First-principles data

isolated neutral Xe–Pt atom pair, lowest state identified, spin-unrestricted SCF by scalar-relativistic PBE0 (remark: unlike r2SCAN's) → number of spin-up minus spin-down electrons with the atoms 0.7 Å apart 2
isolated neutral F–Bi atom pair, lowest state identified, spin-unrestricted SCF by scalar-relativistic ωB97M-V (remark: unlike r2SCAN's) → number of spin-up minus spin-down electrons with the atoms 0.35 Å apart 2
isolated neutral Nb–Cd atom pair, lowest state identified, spin-unrestricted SCF by scalar-relativistic r²SCAN → number of spin-up minus spin-down electrons with the atoms 1.3 Å apart 5, number of spin-up minus spin-down electrons with the atoms 1.4 Å apart 5, number of spin-up minus spin-down electrons with the atoms 1.5 Å apart 5, number of spin-up minus spin-down electrons with the atoms 1.6 Å apart 5, number of spin-up minus spin-down electrons with the atoms 1.8 Å apart 5, number of spin-up minus spin-down electrons with the atoms 2 Å apart 5
isolated neutral Y–Os atom pair, lowest state identified, spin-unrestricted SCF by scalar-relativistic r²SCAN (remark: spin-contaminated, so the true ground state's may differ) → number of spin-up minus spin-down electrons with the atoms 0.35 Å apart 1
an isolated pair of neutral Rb and Y atoms, lowest electronic state found, spin-unrestricted by scalar-relativistic r²SCAN → number of spin-up minus spin-down electrons with the atoms 2 Å apart 2, number of spin-up minus spin-down electrons with the atoms 2.2 Å apart 2, number of spin-up minus spin-down electrons with the atoms 2.4 Å apart 2, number of spin-up minus spin-down electrons with the atoms 2.6 Å apart 2, number of spin-up minus spin-down electrons with the atoms 2.8 Å apart 2, number of spin-up minus spin-down electrons with the atoms 3 Å apart 2
isolated neutral P–Ag atom pair, lowest state identified, spin-unrestricted SCF by scalar-relativistic r²SCAN → number of spin-up minus spin-down electrons with the atoms 1.2 Å apart 2, number of spin-up minus spin-down electrons with the atoms 1.3 Å apart 2, number of spin-up minus spin-down electrons with the atoms 1.4 Å apart 2, number of spin-up minus spin-down electrons with the atoms 1.5 Å apart 2, number of spin-up minus spin-down electrons with the atoms 1.6 Å apart 2, number of spin-up minus spin-down electrons with the atoms 1.8 Å apart 2
an isolated pair of neutral Be and O atoms, lowest electronic state found, spin-unrestricted by scalar-relativistic r²SCAN → number of spin-up minus spin-down electrons with the atoms 1.2 Å apart 0.00
isolated neutral H–Cr atom pair, lowest state identified, spin-unrestricted SCF by scalar-relativistic r²SCAN → number of spin-up minus spin-down electrons with the atoms 1.2 Å apart 5, number of spin-up minus spin-down electrons with the atoms 1.3 Å apart 5
isolated neutral Sn–Pt atom pair, lowest state identified, spin-unrestricted SCF by scalar-relativistic CCSD(T) (remark: unlike r2SCAN's) → number of spin-up minus spin-down electrons with the atoms 1.4 Å apart 0.00
isolated neutral Al–Ir atom pair, lowest state identified, spin-unrestricted SCF by scalar-relativistic Hartree-Fock (remark: unlike r2SCAN's) → number of spin-up minus spin-down electrons with the atoms 0.4 Å apart 2, number of spin-up minus spin-down electrons with the atoms 1 Å apart 2, number of spin-up minus spin-down electrons with the atoms 1.1 Å apart 2, number of spin-up minus spin-down electrons with the atoms 1.2 Å apart 2, number of spin-up minus spin-down electrons with the atoms 1.5 Å apart 2
isolated neutral P–Hg atom pair, lowest state identified, spin-unrestricted SCF by scalar-relativistic r²SCAN → number of spin-up minus spin-down electrons with the atoms 2 Å apart 1, number of spin-up minus spin-down electrons with the atoms 2.2 Å apart 3, number of spin-up minus spin-down electrons with the atoms 2.4 Å apart 3, number of spin-up minus spin-down electrons with the atoms 2.6 Å apart 3
an isolated pair of neutral Na and Sn atoms, lowest electronic state found, spin-unrestricted by scalar-relativistic r²SCAN → number of spin-up minus spin-down electrons with the atoms 0.6 Å apart 1, number of spin-up minus spin-down electrons with the atoms 0.7 Å apart 1, number of spin-up minus spin-down electrons with the atoms 0.8 Å apart 1, number of spin-up minus spin-down electrons with the atoms 0.9 Å apart 1, number of spin-up minus spin-down electrons with the atoms 1 Å apart 1, number of spin-up minus spin-down electrons with the atoms 1.1 Å apart 3
isolated neutral Tc–W atom pair, lowest state identified, spin-unrestricted SCF by scalar-relativistic r²SCAN → number of spin-up minus spin-down electrons with the atoms 1.2 Å apart 1, number of spin-up minus spin-down electrons with the atoms 1.3 Å apart 1, number of spin-up minus spin-down electrons with the atoms 1.4 Å apart 1, number of spin-up minus spin-down electrons with the atoms 1.5 Å apart 1, number of spin-up minus spin-down electrons with the atoms 1.6 Å apart 1, number of spin-up minus spin-down electrons with the atoms 1.8 Å apart 1
single gas-phase pair of neutral Si atoms, lowest state identified, spin-unrestricted SCF by scalar-relativistic Hartree-Fock (remark: unlike r2SCAN's) → number of spin-up minus spin-down electrons with the atoms 0.125 Å apart 2
isolated neutral Zr–Nb atom pair, lowest state identified, spin-unrestricted SCF by scalar-relativistic MP2 (remark: less sure, as one determinant describes the pair poorly; unlike r2SCAN's) → number of spin-up minus spin-down electrons with the atoms 2 Å apart 1
isolated neutral N–Ta atom pair, lowest state identified, spin-unrestricted SCF by scalar-relativistic ωB97M-V (remark: unlike r2SCAN's) → number of spin-up minus spin-down electrons with the atoms 0.5 Å apart 0.00, number of spin-up minus spin-down electrons with the atoms 0.8 Å apart 2, number of spin-up minus spin-down electrons with the atoms 1.2 Å apart 0.00